{"formula": "gas-phase protonolysis TS for Rh(CH₂CHCH₂)(CO)₂ + PH₃ → Rh(PH₂)(CO)₂ + CH₃CHCH₂", "case": "singlet path, step 2 of 2", "xc": "ωB97X-D3(BJ)", "Rh-C distance (bond that the reaction breaks) [Å]": 2.13, "Rh-C Mayer bond order (bond that the reaction breaks)": 1.58, "H-P distance (bond that the reaction breaks) [Å]": 2.71, "H-P Mayer bond order (bond that the reaction breaks)": 0.03, "Rh-P distance (bond that the reaction forms) [Å]": 2.40, "Rh-P Mayer bond order (bond that the reaction forms)": 0.91}
{"formula": "CH₃C(O)CHCHCHCH/Pt(111) adsorption system", "xc": "r2SCAN+rVV10//rev-vdW-DF2", "remark": "the same calculation in rev-vdW-DF2 missed its lab check", "formation energy (against CH4(g), H2O(g) and H2(g)) [eV]": 5.70}
{"formula": "reaction Ru(CH2CHCHCH2)(PhEt)* + O* → Ru(CH2CHCHCH2)* + cyclo[C(CH2CH3)(O)CHCHCHCHCH]* on Ru(0001) precovered with 7.5 O per nm²", "case": "1.59 nm² cell, PhEt: ethylbenzene", "xc": "r2SCAN+rVV10//rev-vdW-DF2", "remark": "the same calculation in rev-vdW-DF2 missed its lab check on clean surfaces' barriers; an adsorbate's ring lies on the surface, and has nearly left its metal; an adsorbed state may be short-lived; the barrier may be far too high, as the path may not begin at the reactant's lowest pose; the barrier may be too low, as DFT didn't follow the whole path; DFT didn't follow the whole path", "activation barrier from the separately adsorbed reactants [eV]": 1.48}
{"formula": "Ru(0001)/w-Al₀.₆₇Sc₀.₃₃N(0001)/Ru(0001) junction in short circuit", "case": "8 cation planes thick, ordered alloy with zigzag chains of the rarer cation, hcp Ru strained to fit the film, abrupt single-domain model, with 1/3 N added for each outermost cation at its top interface, polarized away from the top interface", "xc": "LDA on r2SCAN+rVV10 geometries", "remark": "not checked against measurements; includes any change in the interface's reconstruction", "energy change from the stoichiometric interface (relative to N2 at 0 K, uncorrected) [eV per N added]": 0.37}
{"formula": "reaction CN* → C* + N* on Al/Cu-terminated η2-CuAl(001) (axes b < c < a)", "xc": "rev-vdW-DF2", "remark": "not checked against measurements", "reaction energy (each species adsorbed separately) [eV]": 0.90}
{"formula": "silicon (100) surface (2×1) whose dimers each carry one hydrogen atom and one NH₂ group, with all the groups on the same side of the row", "case": "C atom (bonded to 3 H and C; one of 2 alike) of intact adsorbed AlMe2(OiPr), coverage 0.85 per nm²", "xc": "PBEsol ΔSCF on r2SCAN+rVV10 geometries", "remark": "its lab check passed, but had no case like this", "core-level C 1s binding energy (from the vacuum level of the adsorbate-free surface, calibrated to one measured line) [eV]": 288.78}
{"formula": "alpha-aluminum(III) oxide", "sg": "R3̄c", "case": "nearest-neighbor C_O–C_O pair, charge 0, spin 1, about C1 symmetry, nucleus: Al with 3 O at 1.77 to 1.83 Å and 2 C at 1.94 to 1.98 Å, 1.94 Å from the atom with the most spin", "xc": "DFT-HSE06", "quadrupole coupling eQVzz/h of ²⁷Al [MHz]": -10.5, "field-gradient asymmetry η": 0.83, "net spin on the atom (in its Voronoi cell) [electrons]": 0.098, "net s spin on the atom (in its PAW sphere) [electrons]": 0.001, "net p spin on the atom (in its PAW sphere) [electrons]": 0.030, "net d spin on the atom (in its PAW sphere) [electrons]": 0.029}
{"formula": "amorphous HfOF2", "case": "reaction Hf(acac)3* + F* + Sn(acac)2(g) → Hf(acac)4* + SnF(acac)(g) at a top Hf atom (originally bonded to 6 F), 1.39 nm² cell", "xc": "ωB97M-V//r2SCAN+rVV10", "remark": "not checked against measurements; a state may be metastable; crowded by its periodic images; one site of one small amorphous model", "reaction energy of the ligand's uptake [eV]": 0.48}
{"formula": "m-ZrO₂ (1̄11) slab in vacuum (P21/c, 6 cation layers)", "case": "bare, doped with 1 Al for Zr and 1 F for O per 44 Å² cell, dopants in the second cation layer", "xc": "one-shot HSE06 on r2SCAN+rVV10 orbitals and geometries", "remark": "the same calculation in r2SCAN+rVV10 missed its lab check", "segregation energy from the film's middle (negative if favorable) [eV per Al]": -0.267}
{"formula": "Ga₂O₃ (amorphous)", "case": "Ga atom (bonded to 5 O; 3.92 Å from the defect) at interstitial H (charge -1; as a hydroxyl; nearest metals Ga at 2.4 Å, Ga at 2.5 Å, Ga at 2.7 Å, Ga at 2.9 Å and Ga at 3.2 Å)", "xc": "DFT-r2SCAN", "remark": "such values missed their lab check; a learned potential made the glass; metals trap two of the electrons; includes a lasting rearrangement of the glass", "quadrupole coupling C_Q of ⁷¹Ga [MHz]": 9.9, "field-gradient asymmetry η": 0.38}
{"formula": "bare (110)-oriented tungsten surface", "case": "ordered monolayer of the carboxylic acid C7H5F9O2 (R-COOH → RCOO* + ½ H2, R = 1H,1H,2H,2H-perfluorohexyl), 2.36 molecules per nm², 1 per cell", "xc": "rev-vdW-DF2", "remark": "this kind of calculation missed its lab check; such changes were mostly too negative; a carboxylate has bent over, and binds through its carbon too", "change in work function on coating [eV]": 0.26}
{"formula": "gaseous Fe(dmbd)", "case": "name: (2,3-dimethylbutadiene)iron", "xc": "G0W0@ωB97X-D3(BJ)//ωB97X-D3(BJ)", "remark": "not checked against measurements", "binding energy of occupied level 7 (counted from the highest, with levels of like energy grouped) [eV]": 10.7, "binding energy of occupied level 8 (counted from the highest, with levels of like energy grouped) [eV]": 10.8, "binding energy of occupied level 9 (counted from the highest, with levels of like energy grouped) [eV]": 10.9, "binding energy of occupied level 10 (counted from the highest, with levels of like energy grouped) [eV]": 11.0, "binding energy of occupied level 11 (counted from the highest, with levels of like energy grouped) [eV]": 11.4, "binding energy of occupied level 12 (counted from the highest, with levels of like energy grouped) [eV]": 11.9}
{"formula": "4H-carborundum", "sg": "P6₃mc", "case": "nearest-neighbor Ga_Si–Sc_Si pair, in its lowest form at each charge", "xc": "DD-r2SCAN", "remark": "the pair may not be bound; not checked against measurements", "relaxation volume (charge -2, Fermi level at the valence band top) [Å³]": 14.7, "relaxation volume (charge -2, Fermi level at the conduction band bottom) [Å³]": 13.7, "slope of the formation energy with tensile biaxial strain in the (001) plane (charge -2, Fermi level at the valence band top) [meV/%]": -386, "slope of the formation energy with tensile strain under uniaxial stress along [100] (charge -2, Fermi level at the valence band top, minimum over orientations) [meV/%]": -157, "slope of the formation energy with tensile strain under uniaxial stress along [100] (charge -2, Fermi level at the valence band top, maximum over orientations) [meV/%]": -153}
{"formula": "zinc-blende GaAs", "sg": "F-43m", "case": "Pd on Ga's site, charge -1, spin 1, about C3v symmetry, nucleus: As with 4 Ga at 2.45 to 2.47 Å, 6.18 Å from the atom with the most spin, mean of 6 alike", "xc": "DD-PBE0 on HSE06 geometries", "remark": "the ground state is unsure; sensitive to the k-mesh", "net spin on the atom (in its Voronoi cell) [electrons]": 0.033}
{"formula": "the reaction Mo(CH2CHCH2)Cp(CO)2* → Mo(CH2CHCH2)(CO)2* + (Cp)* on Mo(321) precovered with 10.8 NH per nm²", "case": "1.67 nm² cell", "xc": "RPBE//rev-vdW-DF2", "remark": "an adsorbed state may be short-lived; it may split as it lands; the path may rise further; only an estimate, as no saddle converged; the reactant is unbound in this method, so this means little", "activation barrier from the adsorbed reactant [eV]": 2.80}
{"formula": "OH-terminated m-HfO₂(001) (7.6 bridging OH nm⁻²)", "case": "N atom (in C4H12HfN2; bonded to 2 C and Hf, and to Hf of the surface) of the adsorbed product of the step O-H* + O-Hf(NMe2)3* → (O)2Hf(NMe2)2* + HNMe2 (earlier: Hf(NMe2)4 binds at O-H and loses NMe2 as HNMe2), coverage 0.95 per nm²", "xc": "PBEsol ΔSCF on r2SCAN+rVV10 geometries", "remark": "not checked against measurements; the product may have lower forms", "core-level N 1s binding-energy shift (relative to N bonded to 2 C and Hf in gaseous Hf(NMe2)4) [eV]": 0.02}
{"formula": "the aqueous equilibrium [MoO(OH)3(H2O)] + C2H5NO2 ⇌ [MoO(C2H4NO2)(OH)2(H2O)] + H2O", "case": "ligand, in any protonation state: glycinate", "xc": "r2SCAN-D4/SMD//B3LYP-D4 with no outer waters", "remark": "not checked against measurements, and ωB97M-V/SMD's mean absolute error on binding constants is 9.3 log units", "log10 of the equilibrium constant at 25 °C": 2.6}
{"formula": "P vacancy near the pseudomorphic In₀.₅Ga₀.₅P/GaAs(001) interface", "case": "0.7 Å into the In0.5Ga0.5P from interface 1, at a site bonded to 3 Ga + 1 In, Fermi level at the VBM of GaAs, against black P", "xc": "DFT-r2SCAN", "remark": "one site in one model; includes a wider rearrangement of the stack; not converged with the cell's size; not checked against measurements", "formation energy (charge -3) [eV]": 5.53}
{"formula": "amorphous Al₂O₃ on an amorphous InGaZnO₄ substrate", "case": "O atom (bonded to 3 Ga at 1.88 to 1.98 Å; 2.3 Å from the defect's centre; 4.1 Å into the amorphous InGaZnO4 from the interface) at N on O's site with added H (charge +5; spin moment 1 μB; 3.7 Å into the amorphous InGaZnO4 from the interface) in a stack", "xc": "PBEsol ΔSCF on HSE06 geometries", "remark": "atoms' shifts narrowly missed their lab check; one small model of the interface; the mean of any spin-split line; includes a wider rearrangement of the stack; an unsure alignment; atoms move off their sites", "core-level O 1s binding-energy shift (relative to the same atom without the defect) [eV]": 1.11}
{"formula": "amorphous In-Ga-Zn-O (In:Ga:Zn = 1:4:1)", "case": "O atom (bonded to 1 In and 2 Ga; 3.67 Å from the defect) at interstitial H (charge -1; as H on metal; nearest metals Ga at 1.8 Å, In at 1.9 Å, Ga at 2.8 Å, Ga at 3.0 Å and Zn at 3.2 Å)", "xc": "HSE06 on r2SCAN geometries", "remark": "such values missed their lab check; a learned potential made the glass; usually not the lowest form at this charge", "quadrupole coupling C_Q of ¹⁷O [MHz]": 5.62}
{"formula": "Ti-doped polar orthorhombic Hf₀.₅Zr₀.₅O₂ (Pca2₁) with Ti on 12.5% of cation sites", "case": "(001) film at -2% biaxial strain, one quasi-random Hf14Zr14Ti4O64 cell, uniform polarization reversal through the tetragonal structure", "xc": "r2SCAN+rVV10", "remark": "this method missed its lab check; real films switch at far lower fields", "intrinsic coercive field from the path's steepest slope (forward) [MV/cm]": 16.3, "intrinsic coercive field from the path's steepest slope (backward) [MV/cm]": 15.8}
{"formula": "polar orthorhombic (Pca21) HfO2 with Si on 3.12% of the cation sites and Sn on 3.12% of the cation sites", "case": "stress-free, one quasi-random Hf30SiSnO64 cell, uniform polarization reversal with the polar and spacer layers swapping roles", "xc": "DFT-r2SCAN", "remark": "the same calculation in r2SCAN+rVV10 missed its lab check; another path to the same state is lower; real films switch at far lower fields", "intrinsic coercive field from the path's steepest slope (forward) [MV/cm]": 13.7, "intrinsic coercive field from the path's steepest slope (backward) [MV/cm]": 13.5}
{"formula": "Ge on Si's site near the interface of pseudomorphic Si0.75Ge0.25 on Si(001)", "case": "3.4 Å into the Si from interface 1, at a site bonded to 4 Si, Fermi level at the VBM of Si0.75Ge0.25, against Ge and Si", "xc": "HISS", "remark": "one site in one model; not checked against measurements", "formation energy (charge 0) [eV]": 0.01}
{"formula": "lead zirconate titanate 50/50 (Pb₂ZrTiO₆)", "sg": "R3m", "case": "As_O, on the 9b site with 1 Zr + 1 Ti + 1 Pb neighbours at a mean 2.19 Å", "xc": "DFT-r2SCAN", "distance from the As atom to its nearest neighbour, O (charge +7) [Å]": 1.71, "displacement of the As atom from the lattice site (charge +7) [Å]": 2.87}
{"formula": "Cu₂O(111) (clean surface)", "case": "Cl atom (in C3H7Cl2Si; bonded to Si, and to Cu of the surface) of reacted Si(nPr)Cl3 (split into C3H7Cl2Si (on Cu and O) and Cl (on Cu)), coverage 0.81 per nm²", "xc": "r2SCAN+rVV10", "remark": "another termination may be more stable; the surface is metastable, as it has a lower form; includes a rearrangement of the slab; other products may be lower", "bond length Cl-Si [Å]": 2.15, "bond length Cl-Cu (to the surface) [Å]": 2.23, "height above the adsorbate-free surface's top heavy atom [Å]": 1.5}
{"formula": "amorphous In-Ga-Zn-O (In:Ga:Zn = 2:1:3)", "case": "O atom (bonded to 1 In and 3 Zn; 3.89 Å from the defect) at interstitial H (charge +1; as a hydroxyl; nearest metals Ga at 2.2 Å, Zn at 2.4 Å, Zn at 2.6 Å, Ga at 2.9 Å and In at 2.9 Å)", "xc": "DFT-r2SCAN", "remark": "such values missed their lab check; a learned potential made the glass", "quadrupole coupling C_Q of ¹⁷O [MHz]": -1.91, "field-gradient asymmetry η": 0.47}
{"formula": "β-Si3N4(0001) with 6.0 NH2 and 6.0 NH per nm²", "case": "etch step (*N)2(*NH)Si(NH2) + HF(g) + MeOH(g) → (*N)2(*NH)SiF + CH3OH(g) + NH3(g) (HF replacing NH2, with MeOH as the proton's relay), 1.50 nm² cell", "xc": "ωB97M-V//r2SCAN+rVV10 with a CCSD(T) cluster correction", "remark": "r2SCAN+rVV10 missed its lab check on barriers", "transition-state energy (relative to the separated reactants) [eV]": -0.19, "reverse barrier (from the adsorbed products) [eV]": 1.58}
{"formula": "amorphous ternary oxide containing indium and gallium in a mole ratio of 1 to 5", "case": "Ga atom (bonded to 5 O; 3.29 Å from the defect) at an O vacancy holding two H (charge 0; as two H on metals; the missing O was bonded to 3 Ga; nearest metals Ga at 1.9 Å, Ga at 1.9 Å, Ga at 2.1 Å, Ga at 3.1 Å and Ga at 3.6 Å)", "xc": "DFT-r2SCAN", "remark": "such values missed their lab check; a learned potential made the glass", "quadrupole coupling C_Q of ⁷¹Ga [MHz]": 12.0, "field-gradient asymmetry η": 0.28}
{"formula": "CuCl(110) facet", "case": "ligand transfer Cl* + Al(CH3)3 → CH3* + AlCl(CH3)2, which hands CH3 to a top Cu atom (originally bonded to 3 Cl), 1.60 nm² cell", "xc": "r2SCAN+rVV10", "remark": "not checked against measurements; the whole slab distorted, so it may not be the real surface", "adsorption energy before reaction (negative if bound) [eV]": -0.77, "reaction energy (from the separated reactants to the separated products, in the surface's lowest form found) [eV]": -0.15}
{"formula": "t-HfO₂ (space group P42/nmc) with 6.25% La on cation sites, 1.56% compensating V_O and 1.56% uncompensated V_O, each per O site", "case": "stress-free, one quasi-random Hf30La2O62 cell", "xc": "DFT-r2SCAN", "remark": "the same calculation in r2SCAN+rVV10 missed its lab check; the tetragonal cell is distorted, and is tetragonal only on average", "energy relative to the polar Pca21 phase [meV per formula unit]": 33.1}
{"formula": "an intermediate of the gas-phase protolysis MoO(NH2)2Cl2 + NH3 → MoO(NH2)3Cl + HCl", "case": "singlet, whose only reacting bonds are the old H-N and the new Mo-N", "xc": "r2SCAN-D4//ωB97X-D3(BJ)", "remark": "not checked against measurements", "enthalpy at 298 K relative to the separated reactants [kJ/mol]": 2.0}
{"formula": "TiRu", "sg": "Pm3̄m", "case": "vacancy-mediated Ca diffusion, on Ti's site, paired with a vacancy of Ti", "xc": "DFT-r2SCAN", "remark": "this method missed its lab check; may not be converged with the cell's size; an upper bound", "activation energy of diffusion at a fixed vacancy concentration [eV]": 2.58}